Relaxed structures from a DFT study of interstitial Ta at the 1/2⟨111⟩ 71° mixed dislocation in Ta (Im-3m)

They can include metastable forms and reference structures, such as a clean host or a free molecule. Learned potentials proposed many of the starting structures, and made any amorphous part.

The defect in the dipole's cell (Ta415), relaxed in PBEsol with the first 222 atoms held:
415
Lattice="30.8487 0 -0.4737 1.2608 27.9065 0.4453 0 0 8.5265" pbc="T T T"
Ta 18.21 3.347 -0.18
Ta 30.353 10.195 -0.191
Ta 22.396 5.496 -0.124
Ta 30.56 5.538 -0.113
Ta 26.447 7.771 -0.126
Ta 18.468 7.927 -0.065
Ta 22.48 10.155 -0.084
Ta 14.782 10.532 0.032
Ta 18.66 12.712 -0.027
Ta 14.874 15.332 0.028
Ta 7.152 10.682 0.148
Ta 10.999 13.112 0.087
Ta 7.092 15.407 0.147
Ta 3.541 8.005 0.234
Ta 10.897 8.396 0.165
Ta 3.28 12.8 0.208
Ta 4.018 3.467 0.433
Ta 8.194 5.916 0.442
Ta 8.321 1.388 0.553
Ta 12.544 3.618 0.685
Ta 25.112 5.465 0.83
Ta 16.938 5.655 0.817
Ta 29.119 7.811 0.797
Ta 25.105 10.104 0.831
Ta 21.11 7.844 0.857
Ta 17.312 10.373 0.935
Ta 13.34 8.198 1.018
Ta 13.573 13.009 0.996
Ta 13.613 17.757 0.997
Ta 9.647 20.142 1.04
Ta 13.698 22.417 1.038
Ta 9.606 24.735 1.019
Ta 6.077 8.172 1.098
Ta 9.707 10.812 1.052
Ta 5.829 12.969 1.112
Ta 9.69 15.467 1.05
Ta 13.751 26.983 1.077
Ta 2.086 10.318 1.183
Ta 2.459 5.63 1.303
Ta 6.875 3.611 1.431
Ta 11.108 1.388 1.567
Ta 15.388 3.482 1.689
Ta 11.217 5.923 1.664
Ta 27.736 10.117 1.745
Ta 27.831 5.48 1.782
Ta 19.676 5.563 1.765
Ta 23.771 7.785 1.788
Ta 19.88 10.25 1.843
Ta 15.867 8.04 1.885
Ta 8.526 8.387 1.937
Ta 16.119 12.861 1.906
Ta 8.203 26.988 1.936
Ta 12.26 10.707 1.957
Ta 8.401 13.1 2.016
Ta 12.291 15.434 1.957
Ta 8.356 17.796 2.011
Ta 12.322 20.127 1.968
Ta 8.263 22.433 1.974
Ta 12.353 24.729 1.994
Ta 4.626 10.489 2.079
Ta 0.925 7.888 2.187
Ta 1.184 3.33 2.306
Ta 5.258 5.752 2.266
Ta 5.515 1.293 2.397
Ta 9.711 3.66 2.478
Ta 13.907 1.295 2.568
Ta 18.21 3.347 2.662
Ta 22.396 5.496 2.718
Ta 30.56 5.538 2.73
Ta 14.147 5.773 2.69
Ta 26.447 7.771 2.716
Ta 30.353 10.195 2.651
Ta 18.468 7.927 2.778
Ta 22.48 10.155 2.758
Ta 18.66 12.712 2.816
Ta 14.782 10.532 2.874
Ta 10.998 13.112 2.929
Ta 14.874 15.332 2.871
Ta 10.988 17.809 2.925
Ta 14.983 20.069 2.899
Ta 10.982 22.448 2.926
Ta 6.848 24.683 2.892
Ta 10.978 27.022 2.926
Ta 10.897 8.396 3.007
Ta 7.152 10.682 2.99
Ta 7.092 15.407 2.989
Ta 6.974 20.103 2.959
Ta 15.106 24.668 2.965
Ta 3.541 8.005 3.076
Ta 3.28 12.8 3.051
Ta 4.018 3.467 3.275
Ta 8.194 5.916 3.284
Ta 8.321 1.388 3.396
Ta 12.544 3.618 3.527
Ta 29.119 7.81 3.639
Ta 25.112 5.465 3.672
Ta 16.938 5.655 3.659
Ta 21.11 7.844 3.699
Ta 25.105 10.104 3.673
Ta 17.312 10.373 3.777
Ta 13.573 13.009 3.838
Ta 13.613 17.757 3.839
Ta 6.078 8.172 3.94
Ta 13.341 8.199 3.86
Ta 9.707 10.812 3.894
Ta 9.69 15.466 3.893
Ta 9.647 20.142 3.882
Ta 13.698 22.417 3.88
Ta 9.606 24.735 3.861
Ta 13.751 26.983 3.919
Ta 2.086 10.318 4.026
Ta 5.829 12.969 3.954
Ta 2.459 5.63 4.145
Ta 6.875 3.611 4.273
Ta 11.108 1.388 4.409
Ta 15.388 3.482 4.531
Ta 11.216 5.923 4.506
Ta 27.831 5.48 4.624
Ta 19.676 5.563 4.607
Ta 23.771 7.785 4.63
Ta 27.736 10.117 4.587
Ta 15.867 8.04 4.727
Ta 19.88 10.25 4.685
Ta 16.119 12.861 4.748
Ta 8.527 8.387 4.779
Ta 12.26 10.707 4.799
Ta 12.291 15.434 4.799
Ta 12.322 20.127 4.81
Ta 8.263 22.433 4.816
Ta 12.353 24.729 4.836
Ta 8.203 26.988 4.778
Ta 4.626 10.489 4.921
Ta 8.401 13.1 4.858
Ta 8.356 17.796 4.853
Ta 0.925 7.888 5.029
Ta 1.184 3.33 5.148
Ta 5.258 5.752 5.108
Ta 5.515 1.293 5.239
Ta 9.711 3.66 5.32
Ta 13.907 1.295 5.41
Ta 18.21 3.347 5.504
Ta 14.147 5.773 5.532
Ta 30.353 10.195 5.493
Ta 22.396 5.496 5.561
Ta 30.56 5.538 5.572
Ta 26.447 7.771 5.558
Ta 18.468 7.927 5.62
Ta 22.48 10.155 5.601
Ta 14.782 10.532 5.716
Ta 18.66 12.712 5.658
Ta 14.874 15.332 5.713
Ta 14.984 20.069 5.741
Ta 6.848 24.683 5.734
Ta 10.897 8.396 5.849
Ta 7.152 10.682 5.833
Ta 10.999 13.113 5.771
Ta 7.092 15.407 5.831
Ta 10.988 17.809 5.767
Ta 6.974 20.103 5.801
Ta 10.982 22.448 5.768
Ta 15.106 24.668 5.807
Ta 10.978 27.022 5.768
Ta 3.541 8.005 5.918
Ta 3.28 12.8 5.893
Ta 4.018 3.467 6.117
Ta 8.194 5.916 6.127
Ta 8.321 1.388 6.238
Ta 12.544 3.618 6.369
Ta 25.112 5.465 6.514
Ta 16.938 5.655 6.501
Ta 21.11 7.843 6.541
Ta 29.119 7.811 6.482
Ta 25.105 10.104 6.515
Ta 17.312 10.373 6.619
Ta 13.341 8.198 6.702
Ta 9.707 10.812 6.736
Ta 13.573 13.009 6.68
Ta 9.69 15.467 6.735
Ta 13.613 17.757 6.681
Ta 9.647 20.142 6.724
Ta 13.698 22.417 6.722
Ta 9.606 24.735 6.703
Ta 6.077 8.172 6.782
Ta 5.829 12.969 6.796
Ta 13.751 26.983 6.761
Ta 2.086 10.318 6.868
Ta 2.459 5.63 6.987
Ta 6.875 3.611 7.115
Ta 11.108 1.388 7.251
Ta 11.217 5.923 7.347
Ta 15.388 3.482 7.373
Ta 19.676 5.563 7.45
Ta 27.736 10.117 7.43
Ta 27.831 5.48 7.467
Ta 23.771 7.785 7.473
Ta 19.88 10.25 7.527
Ta 15.867 8.04 7.57
Ta 8.527 8.387 7.621
Ta 12.26 10.707 7.641
Ta 16.119 12.861 7.591
Ta 12.291 15.434 7.642
Ta 8.203 26.988 7.62
Ta 8.401 13.1 7.7
Ta 8.356 17.796 7.695
Ta 12.322 20.127 7.653
Ta 8.263 22.433 7.659
Ta 12.353 24.729 7.678
Ta 4.626 10.49 7.763
Ta 0.925 7.888 7.871
Ta 1.184 3.33 7.99
Ta 5.258 5.752 7.95
Ta 5.515 1.293 8.081
Ta 9.712 3.66 8.162
Ta 13.907 1.295 8.252
Ta 14.147 5.772 8.374
Ta 10.988 17.809 8.61
Ta 6.974 20.103 8.643
Ta 14.983 20.069 8.584
Ta 10.982 22.448 8.611
Ta 6.848 24.683 8.577
Ta 15.106 24.668 8.65
Ta 10.978 27.022 8.611
Ta 22.352 0.915 -0.157
Ta 30.255 14.94 -0.214
Ta 26.484 3.178 -0.103
Ta 26.406 12.45 -0.138
Ta 22.526 14.875 -0.078
Ta 30.699 1.038 -0.032
Ta 19.082 22.256 0.125
Ta 19.341 26.77 0.208
Ta 23.531 24.288 0.293
Ta 27.789 26.523 0.368
Ta 28.7 22.014 0.614
Ta 16.731 1.17 0.715
Ta 25.119 0.889 0.833
Ta 20.99 3.243 0.79
Ta 29.001 12.508 0.763
Ta 25.103 14.805 0.829
Ta 28.939 17.247 0.753
Ta 25.054 19.467 0.802
Ta 29.242 3.236 0.866
Ta 21.222 12.567 0.889
Ta 17.423 15.183 0.949
Ta 21.276 17.328 0.904
Ta 1.336 24.507 0.947
Ta 17.58 19.966 0.993
Ta 5.56 22.373 1.028
Ta 5.426 26.907 0.954
Ta 5.749 17.707 1.099
Ta 1.778 19.871 1.12
Ta 21.84 22.107 1.12
Ta 17.86 24.582 1.103
Ta 1.961 15.101 1.167
Ta 22.18 26.612 1.192
Ta 26.472 24.233 1.342
Ta 2.69 1.171 1.416
Ta 30.621 26.652 1.368
Ta 31.473 17.41 1.649
Ta 31.144 22.161 1.551
Ta 19.558 1.032 1.698
Ta 27.686 14.827 1.73
Ta 27.512 19.614 1.727
Ta 27.892 0.942 1.826
Ta 23.739 3.185 1.765
Ta 23.809 12.475 1.798
Ta 23.83 17.178 1.81
Ta 19.972 15.025 1.858
Ta 16.199 17.651 1.921
Ta 20.147 19.842 1.903
Ta 4.101 24.609 1.924
Ta 4.354 20.003 2.033
Ta 16.406 22.353 1.987
Ta 0.726 12.632 2.143
Ta 4.516 15.267 2.076
Ta 20.669 24.441 2.094
Ta 16.539 26.891 2.07
Ta 24.673 22.028 2.176
Ta 24.992 26.533 2.198
Ta 29.32 24.352 2.337
Ta 30.25 14.949 2.627
Ta 30.023 19.739 2.584
Ta 22.351 0.925 2.684
Ta 26.484 3.18 2.741
Ta 26.406 12.452 2.704
Ta 26.393 17.156 2.696
Ta 22.656 19.634 2.747
Ta 30.699 1.038 2.807
Ta 22.528 14.882 2.767
Ta 18.759 17.512 2.838
Ta 2.609 26.79 2.821
Ta 2.89 22.282 2.941
Ta 19.131 22.261 2.946
Ta 3.167 17.573 3.03
Ta 23.548 24.311 3.111
Ta 19.365 26.757 3.051
Ta 27.789 26.545 3.207
Ta 27.996 22.021 3.325
Ta 16.734 1.166 3.555
Ta 20.991 3.241 3.631
Ta 28.997 12.513 3.606
Ta 28.928 17.245 3.581
Ta 25.118 19.579 3.64
Ta 25.114 0.888 3.678
Ta 29.241 3.232 3.711
Ta 21.222 12.57 3.731
Ta 25.103 14.815 3.669
Ta 17.428 15.187 3.788
Ta 21.292 17.338 3.751
Ta 17.599 19.973 3.829
Ta 1.306 24.488 3.801
Ta 5.422 26.906 3.797
Ta 5.745 17.707 3.941
Ta 21.962 22.107 3.928
Ta 5.561 22.372 3.876
Ta 17.869 24.583 3.941
Ta 1.953 15.109 4.01
Ta 1.725 19.893 3.958
Ta 22.199 26.611 4.039
Ta 26.445 24.284 4.127
Ta 30.607 26.646 4.208
Ta 2.688 1.169 4.257
Ta 30.937 22.177 4.348
Ta 19.557 1.033 4.537
Ta 31.455 17.421 4.485
Ta 23.741 3.184 4.608
Ta 23.807 12.477 4.64
Ta 27.682 14.833 4.571
Ta 23.814 17.203 4.645
Ta 27.55 19.547 4.603
Ta 27.887 0.938 4.666
Ta 19.974 15.031 4.7
Ta 20.17 19.838 4.741
Ta 16.198 17.649 4.759
Ta 16.383 22.354 4.823
Ta 4.096 24.601 4.77
Ta 4.512 15.27 4.917
Ta 4.335 20.007 4.873
Ta 20.684 24.443 4.923
Ta 16.534 26.897 4.91
Ta 0.724 12.634 4.984
Ta 25.298 22.049 5.043
Ta 24.993 26.532 5.054
Ta 29.328 24.342 5.164
Ta 30.042 19.744 5.427
Ta 22.346 0.929 5.527
Ta 26.402 12.453 5.544
Ta 30.251 14.943 5.47
Ta 26.363 17.142 5.535
Ta 30.699 1.043 5.647
Ta 26.485 3.182 5.583
Ta 22.527 14.887 5.609
Ta 22.692 19.702 5.61
Ta 18.747 17.503 5.675
Ta 2.601 26.781 5.661
Ta 2.84 22.283 5.772
Ta 19.01 22.252 5.754
Ta 3.161 17.578 5.866
Ta 23.51 24.288 5.913
Ta 19.354 26.765 5.889
Ta 28.17 22.024 6.14
Ta 27.8 26.54 6.058
Ta 16.733 1.166 6.395
Ta 28.997 12.508 6.448
Ta 28.934 17.237 6.419
Ta 25.113 0.882 6.519
Ta 20.991 3.242 6.476
Ta 25.1 14.806 6.509
Ta 25.176 19.535 6.504
Ta 29.241 3.236 6.553
Ta 21.22 12.568 6.574
Ta 17.422 15.18 6.631
Ta 21.275 17.337 6.578
Ta 1.316 24.485 6.639
Ta 5.421 26.904 6.637
Ta 17.566 19.96 6.67
Ta 21.501 22.122 6.706
Ta 5.553 22.372 6.715
Ta 1.958 15.106 6.85
Ta 5.746 17.708 6.781
Ta 1.747 19.887 6.793
Ta 17.848 24.595 6.79
Ta 26.389 24.219 6.944
Ta 22.185 26.606 6.877
Ta 2.691 1.173 7.096
Ta 30.634 26.657 7.05
Ta 30.994 22.17 7.152
Ta 31.477 17.405 7.329
Ta 19.56 1.027 7.378
Ta 23.741 3.178 7.45
Ta 27.684 14.822 7.414
Ta 27.637 19.481 7.437
Ta 27.884 0.928 7.51
Ta 23.806 12.473 7.482
Ta 19.968 15.024 7.543
Ta 23.815 17.184 7.474
Ta 23.917 21.898 7.499
Ta 16.192 17.647 7.602
Ta 20.099 19.799 7.584
Ta 4.105 24.603 7.61
Ta 4.35 20.006 7.712
Ta 16.387 22.355 7.679
Ta 0.726 12.633 7.826
Ta 4.516 15.266 7.758
Ta 20.626 24.49 7.799
Ta 16.528 26.897 7.751
Ta 24.988 26.505 7.883
Ta 29.367 24.393 7.977
Ta 30.116 19.687 8.275
Ta 26.381 17.132 8.385
Ta 22.587 19.584 8.443
Ta 26.294 21.818 8.38
Ta 18.74 17.499 8.521
Ta 2.618 26.79 8.506
Ta 2.869 22.284 8.603
Ta 3.174 17.571 8.711

The defect in the perfect supercell (Ta217), relaxed in PBEsol with the first 36 atoms held:
217
Lattice="21.4369 0 -0.9474 12.0583 20.8855 0 0 0 8.5265" pbc="T T T"
Ta 8.039 9.283 0
Ta 12.058 11.603 0
Ta 24.117 13.924 0
Ta 20.097 16.244 0
Ta 10.719 9.283 0.947
Ta 6.699 11.603 0.947
Ta 18.757 13.924 0.947
Ta 22.777 16.244 0.947
Ta 9.379 6.962 1.895
Ta 9.379 11.603 1.895
Ta 21.437 13.924 1.895
Ta 21.437 18.565 1.895
Ta 8.039 9.283 2.842
Ta 12.058 11.603 2.842
Ta 24.117 13.924 2.842
Ta 20.097 16.244 2.842
Ta 10.719 9.283 3.79
Ta 6.699 11.603 3.79
Ta 18.757 13.924 3.79
Ta 22.777 16.244 3.79
Ta 9.379 6.962 4.737
Ta 9.379 11.603 4.737
Ta 21.437 13.924 4.737
Ta 21.437 18.565 4.737
Ta 8.039 9.283 5.684
Ta 12.058 11.603 5.684
Ta 24.117 13.924 5.684
Ta 20.097 16.244 5.684
Ta 10.719 9.283 6.632
Ta 6.699 11.603 6.632
Ta 18.757 13.924 6.632
Ta 22.777 16.244 6.632
Ta 9.379 6.962 7.579
Ta 9.379 11.603 7.579
Ta 21.437 13.924 7.579
Ta 21.437 18.565 7.579
Ta 20.665 3.311 -0.403
Ta 16 0.013 -0.011
Ta 4.042 2.318 -0.012
Ta 12.055 2.333 0.007
Ta 8.045 4.634 -0.006
Ta 16.063 4.654 0.002
Ta 12.052 6.967 0.001
Ta 20.057 7.022 0.014
Ta 16.068 9.284 -0.006
Ta 24.144 9.328 -0.015
Ta 20.091 11.623 -0.008
Ta 8.041 13.901 0.014
Ta 16.082 13.922 0.002
Ta 12.069 16.223 0.012
Ta 28.109 16.199 0.015
Ta 16.09 18.564 0.001
Ta 24.095 18.561 0.008
Ta 20.101 20.882 -0.003
Ta 19.527 1.323 0.406
Ta 6.703 2.309 0.941
Ta 6.721 6.967 0.94
Ta 14.726 6.964 0.947
Ta 22.82 7.03 0.93
Ta 18.747 9.305 0.936
Ta 14.734 11.605 0.945
Ta 22.775 11.626 0.934
Ta 10.759 18.508 0.933
Ta 18.764 18.56 0.947
Ta 14.754 20.874 0.946
Ta 10.713 0.008 0.953
Ta 14.717 2.324 0.959
Ta 2.757 4.63 0.958
Ta 10.715 4.645 0.951
Ta 18.69 4.635 0.99
Ta 10.725 13.905 0.955
Ta 26.785 13.904 0.953
Ta 14.748 16.244 0.954
Ta 26.717 18.546 0.955
Ta 30.434 20.231 1.224
Ta 13.371 0 1.909
Ta 1.368 2.254 1.932
Ta 9.377 2.322 1.896
Ta 5.388 4.642 1.884
Ta 13.386 4.645 1.9
Ta 21.486 4.724 1.893
Ta 17.407 6.983 1.885
Ta 5.381 9.29 1.882
Ta 13.391 9.287 1.893
Ta 21.436 9.315 1.869
Ta 17.408 11.604 1.891
Ta 25.458 11.605 1.88
Ta 13.404 13.922 1.901
Ta 9.395 16.168 1.902
Ta 17.424 16.239 1.897
Ta 25.418 16.232 1.902
Ta 13.409 18.546 1.902
Ta 17.424 20.872 1.891
Ta 17.337 2.28 1.953
Ta 29.272 18.219 2.059
Ta 4.044 2.317 2.832
Ta 12.046 2.327 2.848
Ta 8.044 4.634 2.842
Ta 16.07 4.657 2.843
Ta 4.051 6.974 2.817
Ta 12.052 6.968 2.843
Ta 20.096 6.991 2.82
Ta 16.066 9.284 2.839
Ta 24.131 9.305 2.8
Ta 20.09 11.607 2.835
Ta 16.081 13.921 2.844
Ta 16.087 18.553 2.845
Ta 20.1 20.883 2.841
Ta 20.128 2.372 2.863
Ta 8.044 13.883 2.85
Ta 28.053 16.107 2.915
Ta 12.068 16.222 2.855
Ta 24.093 18.565 2.853
Ta 12.066 20.793 2.897
Ta 28.067 20.846 2.891
Ta 22.801 6.997 3.713
Ta 10.711 0.005 3.794
Ta 6.704 2.309 3.788
Ta 14.729 2.33 3.802
Ta 10.716 4.645 3.793
Ta 2.709 4.652 3.765
Ta 18.755 4.657 3.782
Ta 6.707 6.957 3.781
Ta 14.728 6.965 3.789
Ta 18.745 9.288 3.776
Ta 14.736 11.602 3.787
Ta 22.774 11.624 3.771
Ta 10.728 13.907 3.799
Ta 26.777 13.892 3.812
Ta 14.748 16.235 3.798
Ta 10.717 18.491 3.838
Ta 26.75 18.542 3.824
Ta 18.763 18.56 3.791
Ta 14.758 20.881 3.789
Ta 30.81 20.879 3.854
Ta 1.354 2.322 4.725
Ta 9.379 2.321 4.737
Ta 17.405 2.32 4.749
Ta 5.37 4.633 4.722
Ta 13.393 4.65 4.74
Ta 21.444 4.65 4.672
Ta 17.404 6.967 4.726
Ta 5.38 9.29 4.719
Ta 13.393 9.286 4.733
Ta 21.437 9.33 4.703
Ta 17.41 11.607 4.729
Ta 25.475 11.634 4.715
Ta 13.405 13.92 4.745
Ta 17.423 16.241 4.741
Ta 13.412 18.56 4.748
Ta 17.423 20.878 4.734
Ta 13.388 0.009 4.752
Ta 9.378 16.197 4.772
Ta 25.436 16.237 4.755
Ta 29.452 18.53 4.814
Ta 20.099 7.036 5.636
Ta 24.198 9.418 5.612
Ta 4.029 2.312 5.672
Ta 12.054 2.332 5.686
Ta 20.068 2.271 5.664
Ta 8.047 4.636 5.68
Ta 16.059 4.646 5.685
Ta 4.066 6.985 5.65
Ta 12.054 6.967 5.683
Ta 16.067 9.292 5.676
Ta 20.088 11.621 5.675
Ta 8.042 13.903 5.703
Ta 16.079 13.925 5.687
Ta 12.071 16.24 5.698
Ta 28.122 16.223 5.727
Ta 16.088 18.563 5.685
Ta 24.109 18.57 5.692
Ta 12.061 20.872 5.692
Ta 20.1 20.882 5.681
Ta 28.108 20.876 5.71
Ta 22.978 7.303 6.47
Ta 10.714 0.008 6.633
Ta 6.712 2.315 6.626
Ta 14.715 2.324 6.642
Ta 10.716 4.644 6.633
Ta 2.749 4.681 6.584
Ta 18.751 4.734 6.577
Ta 6.723 6.962 6.621
Ta 14.729 6.974 6.63
Ta 18.748 9.305 6.619
Ta 14.734 11.607 6.63
Ta 22.772 11.643 6.624
Ta 10.726 13.921 6.639
Ta 26.795 13.922 6.647
Ta 14.75 16.244 6.636
Ta 18.765 18.559 6.631
Ta 30.767 20.803 6.634
Ta 14.747 20.87 6.631
Ta 10.72 18.537 6.654
Ta 26.765 18.554 6.658
Ta 21.815 5.29 7.305
Ta 1.421 2.362 7.522
Ta 17.391 2.389 7.543
Ta 13.37 -0.001 7.59
Ta 9.381 2.32 7.579
Ta 5.387 4.642 7.565
Ta 13.393 4.655 7.583
Ta 17.407 6.982 7.572
Ta 5.397 9.295 7.572
Ta 13.392 9.288 7.577
Ta 21.421 9.36 7.572
Ta 17.411 11.605 7.573
Ta 25.467 11.623 7.574
Ta 13.407 13.923 7.583
Ta 9.38 16.212 7.605
Ta 17.425 16.24 7.581
Ta 25.435 16.237 7.592
Ta 13.41 18.544 7.589
Ta 29.433 18.497 7.597
Ta 17.431 20.883 7.574
Ta 0.069 0.008 8.484
Ta 4.098 6.982 8.519

The defect in the perfect supercell (Ta217), relaxed in PBEsol with the first 36 atoms held:
217
Lattice="21.4369 0 -0.9474 12.0583 20.8855 0 0 0 8.5265" pbc="T T T"
Ta 8.039 9.283 0
Ta 12.058 11.603 0
Ta 24.117 13.924 0
Ta 20.097 16.244 0
Ta 10.719 9.283 0.947
Ta 6.699 11.603 0.947
Ta 18.757 13.924 0.947
Ta 22.777 16.244 0.947
Ta 9.379 6.962 1.895
Ta 9.379 11.603 1.895
Ta 21.437 13.924 1.895
Ta 21.437 18.565 1.895
Ta 8.039 9.283 2.842
Ta 12.058 11.603 2.842
Ta 24.117 13.924 2.842
Ta 20.097 16.244 2.842
Ta 10.719 9.283 3.79
Ta 6.699 11.603 3.79
Ta 18.757 13.924 3.79
Ta 22.777 16.244 3.79
Ta 9.379 6.962 4.737
Ta 9.379 11.603 4.737
Ta 21.437 13.924 4.737
Ta 21.437 18.565 4.737
Ta 8.039 9.283 5.684
Ta 12.058 11.603 5.684
Ta 24.117 13.924 5.684
Ta 20.097 16.244 5.684
Ta 10.719 9.283 6.632
Ta 6.699 11.603 6.632
Ta 18.757 13.924 6.632
Ta 22.777 16.244 6.632
Ta 9.379 6.962 7.579
Ta 9.379 11.603 7.579
Ta 21.437 13.924 7.579
Ta 21.437 18.565 7.579
Ta 18.933 2.323 -0.408
Ta 4.097 2.322 0.01
Ta 12.009 2.321 -0.007
Ta 8.046 4.66 0.008
Ta 16.051 4.713 0.018
Ta 4.036 6.987 0.006
Ta 12.049 6.981 -0.004
Ta 20.1 6.982 -0.002
Ta 16.086 9.293 -0.004
Ta 24.112 9.293 0.004
Ta 20.099 11.61 -0.001
Ta 8.039 13.916 0
Ta 16.078 13.918 0.002
Ta 12.049 16.234 0.001
Ta 28.141 16.234 -0.004
Ta 16.09 18.539 0.006
Ta 24.105 18.548 -0.005
Ta 28.1 20.814 0.018
Ta 20.105 20.866 0.007
Ta 21.223 2.318 0.393
Ta 14.659 2.319 0.938
Ta 2.722 4.713 0.932
Ta 10.709 4.661 0.94
Ta 14.727 6.988 0.942
Ta 18.766 9.293 0.947
Ta 14.738 11.608 0.945
Ta 22.777 11.612 0.947
Ta 10.717 13.917 0.948
Ta 26.796 13.916 0.944
Ta 10.717 18.545 0.95
Ta 26.78 18.539 0.942
Ta 14.771 20.814 0.932
Ta 22.768 20.867 0.939
Ta 6.746 2.32 0.954
Ta 18.799 4.701 0.988
Ta 6.711 6.98 0.952
Ta 22.788 6.984 0.952
Ta 26.796 9.293 0.952
Ta 14.73 16.233 0.951
Ta 18.767 18.546 0.952
Ta 30.846 20.828 0.986
Ta 9.391 2.321 1.884
Ta 17.322 2.319 1.9
Ta 5.417 4.699 1.896
Ta 13.377 4.665 1.876
Ta 21.509 4.694 1.947
Ta 17.408 6.986 1.889
Ta 13.402 9.296 1.895
Ta 21.442 9.295 1.898
Ta 17.418 11.611 1.893
Ta 25.455 11.61 1.897
Ta 13.394 13.918 1.896
Ta 9.384 16.235 1.894
Ta 17.415 16.233 1.899
Ta 25.461 16.23 1.895
Ta 13.406 18.545 1.901
Ta 29.461 18.541 1.892
Ta 17.473 20.827 1.895
Ta 25.435 20.862 1.875
Ta 2.07 2.323 2.156
Ta 12.039 2.321 2.805
Ta 8.066 4.67 2.843
Ta 16.057 4.66 2.824
Ta 12.063 6.976 2.837
Ta 20.091 6.98 2.842
Ta 16.084 9.294 2.842
Ta 24.118 9.299 2.846
Ta 20.096 11.612 2.843
Ta 8.039 13.913 2.841
Ta 16.075 13.918 2.842
Ta 12.061 16.234 2.845
Ta 28.142 16.231 2.843
Ta 24.121 18.551 2.839
Ta 20.124 20.857 2.843
Ta 28.112 20.865 2.822
Ta 20.042 2.321 2.866
Ta 4.033 6.988 2.851
Ta 16.089 18.541 2.85
Ta 12.121 20.832 2.894
Ta 4.395 2.321 2.987
Ta 14.702 2.321 3.72
Ta 6.836 2.32 3.845
Ta 2.74 4.68 3.832
Ta 10.715 4.663 3.777
Ta 18.751 4.651 3.783
Ta 6.707 6.984 3.797
Ta 14.742 6.98 3.779
Ta 22.774 6.98 3.796
Ta 18.762 9.29 3.789
Ta 26.797 9.295 3.794
Ta 14.739 11.605 3.787
Ta 22.774 11.611 3.793
Ta 10.717 13.915 3.79
Ta 26.799 13.921 3.785
Ta 14.739 16.23 3.794
Ta 10.708 18.546 3.795
Ta 18.765 18.543 3.795
Ta 26.799 18.546 3.782
Ta 14.793 20.846 3.83
Ta 22.774 20.866 3.777
Ta 30.805 20.875 3.781
Ta 9.373 2.321 4.735
Ta 17.414 2.32 4.68
Ta 13.365 4.674 4.71
Ta 21.451 4.653 4.747
Ta 17.423 6.977 4.728
Ta 25.453 6.981 4.744
Ta 13.398 9.294 4.734
Ta 21.434 9.291 4.737
Ta 17.42 11.608 4.735
Ta 25.454 11.606 4.741
Ta 13.395 13.919 4.739
Ta 9.381 16.236 4.737
Ta 17.417 16.233 4.74
Ta 25.456 16.232 4.733
Ta 13.393 18.549 4.747
Ta 29.479 18.548 4.731
Ta 25.421 20.856 4.709
Ta 1.35 2.321 4.798
Ta 5.392 4.671 4.764
Ta 17.449 20.853 4.763
Ta 11.904 2.322 5.623
Ta 16.022 4.682 5.642
Ta 28.075 20.846 5.64
Ta 20.16 2.321 5.663
Ta 8.039 4.661 5.696
Ta 12.051 6.984 5.678
Ta 20.109 6.982 5.68
Ta 16.077 9.296 5.68
Ta 24.11 9.296 5.684
Ta 20.098 11.612 5.684
Ta 8.041 13.916 5.681
Ta 16.076 13.922 5.686
Ta 12.054 16.236 5.685
Ta 28.134 16.228 5.68
Ta 16.074 18.547 5.694
Ta 24.109 18.543 5.677
Ta 12.067 20.875 5.693
Ta 20.098 20.864 5.696
Ta 4.056 2.32 5.752
Ta 14.333 2.321 6.476
Ta 10.688 4.672 6.631
Ta 18.697 4.695 6.58
Ta 6.694 6.976 6.634
Ta 14.728 6.985 6.624
Ta 22.792 6.987 6.635
Ta 18.755 9.293 6.629
Ta 26.792 9.297 6.631
Ta 14.741 11.608 6.631
Ta 22.777 11.614 6.633
Ta 10.719 13.915 6.631
Ta 26.797 13.917 6.63
Ta 14.732 16.232 6.632
Ta 10.726 18.546 6.632
Ta 26.784 18.54 6.623
Ta 18.753 18.551 6.637
Ta 30.745 20.833 6.579
Ta 22.747 20.856 6.63
Ta 6.715 2.32 6.666
Ta 2.705 4.663 6.653
Ta 14.76 20.866 6.651
Ta 16.648 2.319 7.307
Ta 21.413 4.7 7.543
Ta 1.437 2.323 7.575
Ta 9.363 2.321 7.589
Ta 5.381 4.666 7.598
Ta 13.343 4.702 7.58
Ta 17.411 6.982 7.573
Ta 13.401 9.293 7.575
Ta 21.432 9.292 7.58
Ta 17.421 11.609 7.577
Ta 25.457 11.611 7.582
Ta 13.398 13.916 7.581
Ta 9.373 16.232 7.576
Ta 17.414 16.231 7.579
Ta 25.458 16.235 7.575
Ta 13.408 18.541 7.585
Ta 29.465 18.544 7.575
Ta 25.398 20.826 7.579
Ta 17.438 20.862 7.597
Ta 12.023 20.824 8.488
